* Ca2PtAu (space group Amm2): rSCAN average volume per atom 24.0 A^3/atom
* LaPdSi (space group I4_1md, tetragonal): DFT (r2SCAN) lattice parameter a 4.282 Å, unit cell dimension c 14.67 Å, mass per unit volume 6.750 g/cm3, avg. NN distance r_NN 2.708 Å, d_min(La–first shell) 3.212 Å, maximum first-shell La–neighbour separation r_max 3.285 Å
* stannite Cu2CdSiTe4 (space group I-42m, tetragonal), +0.5% biaxial strain in the (001) plane: GW (G0W0 from PBEsol) calculated E_g 0.90 eV
* Y2VAsO8 (space group I-4m2): DFT (r2SCAN) effective mass of electrons 2.16 m₀
* Au3TaSe4 (space group P-43m): PET-MAD-S 1.6 (machine-learned potential) formation energy from the elements -0.38 eV/atom
* GaB2N2P (space group P3m1, trigonal): DFT-LDA average volume per atom 10.4 A^3/atom
* MgHgS2 (space group R3m, rhombohedral): PET-OMAD-S (machine-learned potential) (remark: without LO-TO splitting) top zone-centre optical mode 327 cm⁻¹
* VAl2 (space group Cmmm, orthorhombic): PET-OMat-S (machine-learned potential) formation energy from the elements -0.21 eV/atom
* ZnTl2SnAs4 (space group I-42m, tetragonal): hybrid DFT (HSE06) formation energy from the elements -0.10 eV/atom
* RbKS (space group P4/nmm, tetragonal): DFT (r2SCAN) average volume per atom 33.6 A^3/atom
* ScZr2ZnCu2Al3 (space group Amm2): DFT (PBEsol) θ_D from the mean sound velocity 449.6 K
* YSF (space group Pnma), -2% biaxial strain in the (001) plane: PET-MAD-S 1.6 (machine-learned potential) energy relative to the unstrained structure 6.154 meV/atom, mean in-plane stress (negative in compression) -2.504 GPa
* Y2LaNi (space group P4mm, tetragonal): hybrid DFT (HSE06) (remark: doubtful: it includes the strain energy of another functional's geometry) formation energy from the elements -0.09 eV/atom
* Al2TeS4 (space group C2/m, monoclinic): r²SCAN+D3(BJ)-ATM+SOC average volume per atom 23.6 A^3/atom
* ilmenite-type NaNbO3 (space group R-3, rhombohedral): r²SCAN+D3(BJ)-ATM maximum zone-centre phonon frequency ω_max of the modelled cell 798.0 cm⁻¹
* LiAu (space group P4/nmm, tetragonal), 2 + 2 superlattice: SCAN average volume per atom 15.9 A^3/atom